Simulation summary

calcium magnesium zinc arsenide (CaMgZn$_{4}$As$_{4}$) [P2/m] by GGA-PBEsol -> shortest As–X distance (X in the first shell) 2.478 Å, maximum first-shell As–neighbour separation r$_{max}$ 2.953 Å
gamma-GaSe, (0001)-plane biaxial strain: +3%, cell clamped out of plane by PBE+D3(BJ) (remark: without LO-TO splitting) -> highest Γ-point phonon frequency 295 1/cm; vs experiment: unstrained GaSe (γ, R3m): highest zone-centre phonon = 307.4 cm⁻¹ (single crystal, 298 K, A1 mode, Raman scattering)
niobium tungsten oxide (Nb$_{3}$WO$_{8}$) [C2/m], -2.25% equibiaxial strain in (001) by GGA-PBEsol -> volume per atom 11 Å³ per atom
niobium tungsten selenide (NbWSe$_{4}$), sheet by GGA-PBE -> average DOS within approximately ±0.2 eV of the Fermi level 0.588 states/eV per atom
1T-TaSe2 [P-3m1], -4.5% biaxial strain in the (0001) plane by PBE+D3(BJ) -> lowest zone-center optical phonon frequency (negative if imaginary) 157.5 1/cm
ordered Sn$_{0.125}$Ge$_{0.875}$ [P$\bar{4}$3m] by PET-OMAD-S (machine-learned potential) -> volume per atom 24 Å³ per atom
tin selenide (SnSe$_{2}$) [I$\bar{4}$2d] by GGA-PBEsol (remark: without LO-TO splitting) -> highest Γ-point phonon frequency 237 1/cm
magnesium cadmium zinc oxide (Mg$_{2}$CdZn$_{3}$O$_{6}$) [Cm], -2.25% [001] uniaxial strain, lateral dimensions fixed by GGA-PBEsol -> lowest zone-center optical phonon frequency (negative if imaginary) 56.90 1/cm
Ge$_{2}$MoCrSe$_{6}$, sheet by r²SCAN (remark: not the ground state) -> largest single-site spin moment (m$_{max}$) 2.978 μ_B
titanium hafnium niobium carbide (TiHf$_{2}$NbC$_{4}$) [C2/m], -1.6% equibiaxial strain in (100) by GGA-PBEsol -> volume per atom 11 Å³ per atom
Ni$_{2}$AgSn$_{2}$ intermetallic [P3m1] by GGA-PBEsol -> volume per atom 17 Å³ per atom
ordered W$_{0.5}$Mo$_{0.5}$Co$_{3}$ [P$\bar{6}$m2], -1% [0001] uniaxial strain by PET-OMat-S (machine-learned potential) -> ΔE vs. the undeformed cell 1.491 meV/atom, uniaxial stress (tension positive) -4.152 GPa
GeBi$_{2}$STe$_{3}$, sheet by GGA-PBE (remark: doubtful) -> VBM depth below vacuum 4.5 eV
lutetium zinc thallium carbide (LuZnTlC$_{2}$) [P$\bar{4}$m2] by r²SCAN (remark: doubtful) -> average DOS within approximately ±0.2 eV of the Fermi level 0.246 states/eV per atom
Hf$_{6}$Co$_{7}$Ga$_{8}$Al$_{8}$ intermetallic [Fm$\bar{3}$m] by GGA-PBE -> largest single-site spin moment (m$_{max}$) 0.000 μ_B
NdMn2Si2 [I4/mmm], +2% uniaxial strain along [001], other dimensions held by r²SCAN -> total magnetic moment per atom 1.5 μ_B/atom; vs experiment: unstrained NdMn2Si2 (ThCr2Si2 type, I4/mmm): saturation moment per atom = 1.03 μB (powder, 4.2 K, at 20 kOe, Faraday method)